Calculated properties

Crystal  Symmetry  System  Functional  Result
NiO2  P63mc  free-standing 2D crystal, number of layers: 4  DFT-LDA  computed lowest direct bandgap 1.226 eV
Ge5Si2C  Pm  neutral F interstitial, 32-atom cell, from the pure elements  PET-MAD-S 1.6 (machine-learned potential)  formation enthalpy -2.07 eV